First-principles data

| Crystal | Symmetry | Theory | Remark | Heat of formation [eV per atom] | observed |
|---|---|---|---|---|---|
| Li3BiSe3S | Cm, No. 8 | GGA-PBEsol | - | -0.67 | - |
| Ca2RhPdGa | Imm2 | AM05 | doubtful: it includes the strain energy of another functional's geometry | -0.63 | - |
| HfZrTaCu | I4/mmm, No. 139 | BEEF-vdW | - | 0.05 | - |
| SrCo2As2 | I4/mmm, No. 139 | LDA | doubtful: it includes the strain energy of another functional's geometry | -0.62 | - |
| IrNiGe4 | P4/mmm, No. 123 | BLYP | doubtful: it includes the strain energy of another functional's geometry | -0.03 | - |
| Ca2MnTeO6 | Fm-3m | HSE06 | not the ground state | -2.05 | - |
| BaCaPd2O6 | Amm2, No. 38 | SevenNet-l3i5+D3(BJ) (machine-learned potential) | - | -1.41 | - |
| CuAu-ordered CuAlSe2 | - | MS2 | doubtful: it includes the strain energy of another functional's geometry | -0.56 | - |
| Ru4NiPt3P4 | P-43m, No. 215 | r2SCAN+rVV10 | - | -0.51 | - |
| Mo2CoPt5 | Amm2, No. 38 | GGA-PBEsol | - | -0.21 | - |
| Lu6P3TeSe2 | C2/m, No. 12 | PET-MAD-S 1.6 (machine-learned potential) | - | -1.82 | - |
| Ba2H3Br | P-3m1, No. 164 | r2SCAN+D3(BJ) | - | -1.24 | - |
| Hf2ZrCN | R3m | GGA-PBEsol | - | -1.21 | - |
| ZnF2 | R-3m | RPA@r2SCAN | doubtful: it includes the strain energy of another functional's geometry | -2.47 | ZnF2 (P42/mnm): formation enthalpy = -764.4 kJ/mol (298 K, fluorine bomb calorimetry) |
| Mg2YRu2 | I4/mmm, No. 139 | SevenNet-0 (machine-learned potential) | - | -0.15 | - |
| AgZrPO5 | C2/c, No. 15 | SevenNet-l3i5 (machine-learned potential) | - | -2.28 | - |
| NbVRuC | P-3m1, No. 164 | r²SCAN | - | -0.39 | - |
| IrAgCu2 | Pmm2, No. 25 | GGA-PBEsol | - | 0.27 | - |
| In2Al5As6Sb | R3m, No. 160 | HSE06 | doubtful: it includes the strain energy of another functional's geometry | -0.47 | - |
| RuNiMgGa | F-43m, No. 216 | HSE06 | - | -0.35 | - |
| Nb2Sn | Cmmm | SevenNet-0 (machine-learned potential) | - | -0.12 | - |
| Ag2BrI | P4_2cm, No. 101 | r²SCAN | doubtful: it includes the strain energy of another functional's geometry | -0.39 | - |
| Sc2S2O6ClF | Pm, No. 6 | r²SCAN | - | -2.41 | - |
| NbPd | Pmma, No. 51 | LDA | - | -0.33 | - |
| TiTaWCu | F-43m | PET-MAD-S 1.6 (machine-learned potential) | - | 0.08 | - |
| Mg2TiGeSe6 | R3, No. 146 | GGA-PBEsol | - | -0.80 | - |
| CsRbNaP | P6_3mc, No. 186 | rSCAN | - | -0.31 | - |
| Na2LiNb3O6 | Cm, No. 8 | r2SCAN+D3(BJ)-ATM | doubtful: it includes the strain energy of another functional's geometry | -2.51 | - |
| FePSe | Pmn2_1, No. 31 | optB86b-vdW | doubtful: it includes the strain energy of another functional's geometry | -0.43 | - |
| Ca2GaSi | Amm2, No. 38 | SCAN | - | -0.57 | - |
| W2MoC2Si | Cm, No. 8 | LDA | doubtful: it includes the strain energy of another functional's geometry | 0.08 | - |
| CsRbMg2P2 | P4mm, No. 99 | PET-MAD-S 1.6 (machine-learned potential) | - | -0.79 | - |